Computed values

DFT-PBEsol run on Ag1 Mg1 Zn2 (space group Cmmm, No. 65) finished: atomic volume = 16.1 Å³/atom